Simulation summary

| formula | space group | system | method | remark | result |
|---|---|---|---|---|---|
| 3C-SiC | F-43m | Co on Si's site, 3C polytype, charge -1, spin 2, about D2d symmetry, nucleus: Si with 4 C at 1.88 to 1.89 Å, 6.16 Å from the atom with the most spin, mean of 4 alike | DD-PBE0 on HSE06 geometries | - | N↑ − N↓ in the atom's Voronoi cell 0.002 electrons |
| rutile SnO2 | P42/mnm | Al on Sn's site next to Nb on Sn's site, charge +1, spin 1/2, about Cs symmetry, nucleus: Nb with 6 O at 1.89 to 2.08 Å, part of the defect, 4.69 Å from the atom with the most spin | HSE06 | - | N↑ − N↓ in the atom's Voronoi cell 0.000 electrons |
| HfZrO4 | Pc | La on Hf's site next to W on Hf's site, polar orthorhombic phase, Hf and Zr in alternate (001) planes, charge -1, spin 1, about C1 symmetry, nucleus: W with 7 O at 2.02 to 2.19 Å, part of the defect and with the most spin | PBEsol on HSE06 geometries | - | N↑ − N↓ in the atom's Voronoi cell 1.369 electrons |
| zincblende InP | F4̄3m, No. 216 | Mg–P defect pair (Mg_In–P_In), charge 0, spin 1/2, about C1 symmetry, nucleus: In with 4 P at 2.54 to 2.61 Å, 6.46 Å from the atom with the most spin | PBEsol on HSE06 geometries | - | N↑ − N↓ in the atom's Voronoi cell 0.021 electrons |
| cubic Y₂O₃ | Ia3̄, No. 206 | Al–Ca defect pair (Al_Y–Ca_Y), charge 0, spin 1/2, on the Y site with 6 O at a mean 2.28 Å and the Y site with 6 O at a mean 2.28 Å, about C1 symmetry, nucleus: Y with 6 O at 2.22 to 2.40 Å, 2.22 Å from the atom with the most spin | PBEsol on HSE06 geometries | a lower, rearranged state exists | N↑ − N↓ in the atom's Voronoi cell -0.012 electrons |
| monoclinic ZrO₂ | - | Ta–Y defect pair (Ta_Zr–Y_Zr), charge -1, spin 1/2, about C1 symmetry, nucleus: Ta with 7 O at 2.01 to 2.24 Å, part of the defect and with the most spin | r2SCAN on HSE06 geometries | - | N↑ − N↓ in the atom's Voronoi cell 0.586 electrons |
| C | Fd3̄m, No. 227 | substitutional Mo atom (Mo_C), charge 0, spin 1, about Td symmetry, nucleus: Mo with 12 C at 1.86 to 2.59 Å, part of the defect and with the most spin | r2SCAN on HSE06 geometries | - | N↑ − N↓ in the atom's Voronoi cell 1.435 electrons |
| monoclinic HfO₂ | - | Ta–H defect pair (Ta_Hf–Hᵢ), charge +1, spin 1/2, about C1 symmetry, nucleus: Hf with 7 O at 2.04 to 2.24 Å, 3.53 Å from the atom with the most spin | PBEsol on HSE06 geometries | this charge is never the stable one | N↑ − N↓ in the atom's Voronoi cell 0.009 electrons |
| zincblende GaAs | - | Ga–S defect pair (Ga_As–S_As), charge +1, spin 1, about Cs symmetry, nucleus: Ga with 1 Ga at 2.39 Å, 2 As at 2.47 Å and 1 S at 2.50 Å, 2.39 Å from the atom with the most spin | r2SCAN on HSE06 geometries | the ground state is unsure | N↑ − N↓ in the atom's Voronoi cell 0.010 electrons |
| hexagonal La₂O₃ | - | Y–O defect pair (Y_La–Oᵢ), charge -1, spin 1/2, about Cs symmetry, nucleus: La with 7 O at 2.35 to 2.73 Å, 3.93 Å from the atom with the most spin | r2SCAN on HSE06 geometries | this charge is never the stable one | N↑ − N↓ in the atom's Voronoi cell 0.009 electrons |
| cubic GaP | - | Si–vacancy defect pair (Si_Ga–V_P), charge -1, spin 1/2, about C1 symmetry, nucleus: Ga with 3 P at 2.40 to 2.55 Å and 1 Ga at 2.69 Å, 3.45 Å from the atom with the most spin | r2SCAN on HSE06 geometries | a lower, rearranged state exists | N↑ − N↓ in the atom's Voronoi cell 0.044 electrons |
| diamond cubic Si | Fd3̄m, No. 227 | substitutional Ag atom (Ag_Si), charge +1, spin 1, about Cs symmetry, nucleus: Si with 4 Si at 2.34 to 2.38 Å, 6.09 Å from the atom with the most spin | r2SCAN on HSE06 geometries | the ground state is unsure | N↑ − N↓ in the atom's Voronoi cell 0.018 electrons |
| wurtzite ZnO | - | Ag–Li defect pair (Ag_Zn–Li_Zn), charge 0, spin 1, about Cs symmetry, nucleus: Ag with 4 O at 2.10 to 2.12 Å, part of the defect and with the most spin | DD-PBE0 on HSE06 geometries | - | N↑ − N↓ in the atom's Voronoi cell 0.590 electrons |
| rutile TiO₂ | - | vanadium-on-Ti substitution, charge -1, spin 1, about D2h symmetry, nucleus: V with 6 O at 2.00 to 2.01 Å, part of the defect and with the most spin | HSE06 | - | N↑ − N↓ in the atom's Voronoi cell 1.805 electrons; PAW-sphere s spin population of the atom 0.011 electrons; atomic p spin population ρp (PAW sphere) 0.013 electrons; d-projected spin magnetization within the atom's PAW sphere 1.779 electrons |
| cubic BN | - | C–C defect pair (C_B–C_B), charge -1, spin 1/2, about C1 symmetry, nucleus: B with 4 N at 1.55 to 1.61 Å, 2.65 Å from the atom with the most spin | r2SCAN on HSE06 geometries | this charge is never the stable one | N↑ − N↓ in the atom's Voronoi cell 0.017 electrons |
| zincblende Si₀.₅Ge₀.₅ | - | Hg-on-Si substitution (Hg_Si), an ordered alloy, charge 0, spin 1, about C3v symmetry, nucleus: Si with 4 Ge at 2.40 Å, 5.97 Å from the atom with the most spin, mean of 6 alike | PBEsol on HSE06 geometries | the ground state is unsure | N↑ − N↓ in the atom's Voronoi cell 0.017 electrons |
| zircon-type ZrSiO₄ | - | P–H defect pair (P_Si–Hᵢ), charge -1, spin 1/2, about C1 symmetry, nucleus: P with 1 H at 1.38 Å and 4 O at 1.58 to 1.71 Å, part of the defect, 3.83 Å from the atom with the most spin | r2SCAN on HSE06 geometries | this charge is never the stable one | N↑ − N↓ in the atom's Voronoi cell 0.010 electrons |
| α-quartz SiO₂ | - | Bi-on-Si substitution (Bi_Si), charge 0, spin 1/2, about C1 symmetry, nucleus: Si with 4 O at 1.59 to 1.63 Å, 1.62 Å from the atom with the most spin | HSE06 | - | N↑ − N↓ in the atom's Voronoi cell 0.001 electrons; PAW-sphere s spin population of the atom -0.001 electrons; atomic p spin population ρp (PAW sphere) -0.001 electrons; d-projected spin magnetization within the atom's PAW sphere 0.002 electrons |
| α-Al₂O₃ | R3̄c, No. 167 | Hf–O defect pair (Hf_Al–Oᵢ), charge 0, spin 1/2, about C1 symmetry, nucleus: Hf with 7 O at 2.00 to 2.21 Å, part of the defect, 3.8 Å from the atom with the most spin | HSE06 | this charge is never the stable one | N↑ − N↓ in the atom's Voronoi cell 0.017 electrons; PAW-sphere s spin population of the atom 0.001 electrons; atomic p spin population ρp (PAW sphere) 0.002 electrons; d-projected spin magnetization within the atom's PAW sphere 0.017 electrons |
| tetragonal SrTiO₃ | I4/mcm, No. 140 | Na–Sc defect pair (Na_Sr–Sc_Ti), charge -1, spin 1/2, about C1 symmetry, nucleus: Sc with 6 O at 2.03 to 2.09 Å, part of the defect, 4.32 Å from the atom with the most spin | PBEsol on HSE06 geometries | this charge is never the stable one; some of the distortion may be the host's own | N↑ − N↓ in the atom's Voronoi cell -0.001 electrons |
| wurtzite AlN | P63mc | Si on Al's site next to Zr on Al's site, charge +1, spin 1/2, about C1 symmetry, nucleus: Al with 4 N at 1.86 to 1.95 Å, 3.27 Å from the atom with the most spin | HSE06 | - | N↑ − N↓ in the atom's Voronoi cell 0.012 electrons; PAW-sphere s spin population of the atom 0.001 electrons; atomic p spin population ρp (PAW sphere) 0.003 electrons; d-projected spin magnetization within the atom's PAW sphere 0.002 electrons |
| β-Si₃N₄ | - | Hf–vacancy defect pair (Hf_Si–V_N), charge -2, spin 1/2, on the N site with 3 Si at a mean 1.74 Å, about Cs symmetry, nucleus: Si with 4 N at 1.68 to 1.76 Å, 3.06 Å from the atom with the most spin | HSE06 | - | N↑ − N↓ in the atom's Voronoi cell 0.060 electrons; PAW-sphere s spin population of the atom 0.001 electrons; atomic p spin population ρp (PAW sphere) 0.007 electrons; d-projected spin magnetization within the atom's PAW sphere 0.009 electrons |